DFT results

We ran DFT (PBEsol) on the band of the Ge-H stretch of GeH bonded to three Ge (2 modes per cell) beside the reacting site before the step H2S(g) → SH* + H* (at two bonded surface atoms (bare Ge and bare Ge)) on otherwise hydrogen-covered germanium (110) face (lateral cell size 1.4 nm²) and found that its average interatomic distance in the bonds that stretch is 1.555 Å.
We ran r2SCAN meta-GGA on the N interstitial at the Al-terminated θ-CuAl2(001)–Ta-terminated WC-type TaN(0001) coincidence interphase boundary (Γ = 1/1.08 atoms/nm², 3:15 interface supercell, twisted by 15°, TaN lattice strained 0.1% and -3.7%) (remark: not checked against measurements; an idealized interface, with no sites tried inside the TaN; the host has moments that may be an artifact; the conductor would break within itself first; the fracture surfaces are metastable) and found that its energy to move a solute from an interstitial site in bulk CuAl2 to the TaN fracture surface (negative if bound) is -1.34 eV.
When gas-phase ligand exchange between Mo(CH3)3F3 and Al(CH3)3 to form Mo(CH3)4F2 and Al(CH3)2F is calculated with ωB97X-D3(BJ), the ΔrS(298 K, 1 bar) is -6.0 J/(mol K) and the ZPE contribution to the enthalpy of reaction is 4.9 kJ mol⁻¹.
When the decomposition Al(CH3CH(CH2)CH3)2(EtCp)(a) → Al(CH3CH(CH2)CH3)2(a) + EtCp(a) on the (10-11) facet of Ni2Al3, Al-terminated is calculated with harmonic transition-state theory on r2SCAN+rVV10//rev-vdW-DF2 (remark: the same calculation in rev-vdW-DF2 missed its lab check on barriers; an adsorbate's ring lies on the surface, and has nearly left its metal), the log10 k_fwd (s⁻¹) at 200 °C is 10.1, the log10 k_fwd (s⁻¹) at 300 °C is 10.6 and the log10 k_fwd (s⁻¹) at 400 °C is 10.9.
We ran DD-PBE0 on HSE06 geometries on H_i in zircon-type ZrSiO4 (charge 0, spin 1/2, about C1 symmetry, nucleus: O with 1 Si at 1.61 Å and 2 Zr at 2.19 Å, 2.19 Å from the atom with the most spin) (remark: this charge is never the stable one) and found that its Fermi contact hyperfine coupling a_iso of ¹⁷O is 5.02 MHz, its axial component of the ¹⁷O hyperfine tensor, (A∥ − A_iso)/2 is -2.31 MHz and its spin density integrated over the atom's Voronoi cell is 0.047 electrons.
We ran ωB97M-V/SMD//B3LYP-D4 on the aqueous cleavage of the Ge-O bond of GeH(SiH3)2-OH (a cluster model of SiGe) by HF (3 further explicit waters, etchant at 1 mol/L, an alternative to the lowest path found, direct path with no adduct) (remark: this method missed its lab check) and found that its free energy of activation ΔG_act (25 °C, max. rise from reactants or any prior minimum) is 65.5 kJ mol⁻¹.
When an O atom (bonded to 2 Si at 1.62 to 1.68 Å with an angle of 124°; 2.6 Å from the defect's centre; 1.5 Å into the amorphous SiO2 from the interface) at an O vacancy (charge 0; 1.8 Å into the amorphous SiO2 from the interface) in a stack of SiO2 on Si0.75Ge0.25(001) biaxially strained to the Si lattice constant is calculated with HSE06 ΔSCF (remark: atoms' shifts narrowly missed their lab check; one small model of the interface; the alloy is an ordered stand-in), the O 1s binding energy shift relative to the average inside the defect-free amorphous SiO2 is -1.15 eV.
We ran r2SCAN meta-GGA on the Ti_Ga–H_i center in β-gallium oxide (C2/m, no. 12) (Ga site with 6 O ligands, mean bond length 2.00 Å, net spin moment 0 μB when the charge is +2 and 1 μB when it is +1, metastable geometry at charge +1) (remark: the pair isn't bound at some charges; the host also self-traps holes; such energies were too low in their lab check) and found that its Eem^vert (h⁺ capture, initial q = +1) is 1.69 eV.
When an O atom (bonded to 2 In and 2 Zn; 3.80 Å from the defect) at an O vacancy (charge +2; the missing O was bonded to 3 In and 1 Zn; nearest metals In at 2.1 Å, In at 2.4 Å, In at 2.7 Å, Zn at 2.8 Å and Zn at 3.4 Å) in amorphous In-Ga-Zn-O (In:Ga:Zn = 2:1:3) is calculated with r2SCAN meta-GGA (remark: such values missed their lab check; a learned potential made the glass; includes a lasting rearrangement of the glass), the ¹⁷O quadrupole coupling constant (C_Q) is -2.68 MHz and the quadrupolar asymmetry parameter ηQ is 0.68.
When a rutile TiO2 supercell (16 formula units) containing 1 interstitial H plus 1 Gd substituting for Ti (most stable of the configurations tested, unstressed P1 structure, axes as in ideal rutile with a ≤ b) is calculated with r2SCAN+rVV10 (remark: not checked against measurements; the rutile cell can't hold a distortion that may lower it), the lattice parameter a is 4.585 Å, the b is 4.660 Å, the unit-cell dimension c is 2.998 Å, the V/Z is 32.02 Å3 and the largest deviation of α, β or γ from 90° is 0.9 degrees.
When C on O's site with added H near the interface of amorphous SiO2 on amorphous InGaZnO4 (6.4 Å into the amorphous InGaZnO4 from interface 2) is calculated with HSE06 hybrid DFT (remark: one site in one model; its depth differs with its charge), the total spin moment in charge state +4 is 1 μ_B and the largest local magnetic moment by Hirshfeld analysis, on Ga, charge state +4 is 0.39 μ_B.
We ran r2SCAN meta-GGA on Mn_Al in hexagonal Ta2AlC (P63/mmc, no. 194) and found that its atomic magnetic moment of manganese is 3.77 μ_B, its Ω_rel is 1.6 Å3, its d_min(Mn-Ta) is 2.87 Å and its d_min(Mn-Al) is 3.01 Å.
We ran DFT-LDA on rock salt-type GaN:Li,Hf (4.17% Li, 8.33% Hf, relative to all cations) (zero pressure, one Ga42Hf4Li2N48 SQS) (remark: not checked against measurements) and found that its lattice parameter a is 4.224 Å.
We ran r2SCAN+rVV10 on the etch step (*C)SiF3 + HF(g) + H2O(g) → *CH + H2O(g) + SiF4(g) (HF breaking the last Si-C back bond, with H2O as the proton's relay; once the site has reacted with 2 HF) on H/4H-SiC(0001) at a coverage of one H on every surface Si site (periodic slab with a lateral area of 0.98 nm²) (remark: may include the relief of strain in an etched pit; on the hexagonally stacked one of this polytype's two terraces) and found that its slab HOMO energy vs. vacuum after reaction, with any gas-phase product removed is -6.03 eV, its lowest unoccupied orbital energy ε_LUMO of the slab relative to E_vac (post-step, any volatile product removed) is -3.24 eV and its outward surface dipole change per cell from before to after the step, with any gas-phase product removed is 0.24 e Å.
When a C atom (in C3NiO3; bonded to O and Ni, and to Hf of the surface) of the adsorbed product of the step Ni(CO)4 → Ni(CO)3* + CO on (-111)-oriented monoclinic HfO2 after surface hydroxylation (2.3 × 10¹⁴ terminal and 2.3 × 10¹⁴ bridging OH groups/cm²) (coverage 0.76 × 10¹⁴ cm⁻²) is calculated with HSE06 ΔSCF on r2SCAN+rVV10 geometries (remark: its lab check passed, but had no case like this; the product may have lower forms; less sure, as electrons probably drifted into a level that the hole pulls down), the binding energy Eb of the carbon 1s level with respect to the vacuum level of the surface without adsorbates (calibrated to one measured line) is 292.71 eV.
We ran HSE06 ΔSCF on r2SCAN+rVV10 geometries on a Sb atom (in C4H10O2Sb; bonded to 2 O, and to O of the surface) of the adsorbed product of the step O-H* + Sb(OEt)3 → O-Sb(OEt)2* + EtOH on low-cristobalite SiO2 (101) facet terminated by single silanols at 4.9/nm² (coverage 0.61 × 10¹⁴ cm⁻²) (remark: not checked against measurements; the product may have lower forms; less sure, as electrons probably drifted into a level that the hole pulls down) and found that its core-level Sb 3d5/2 binding-energy shift (relative to Sb bonded to 3 O in gaseous Sb(OEt)3) is 0.24 eV.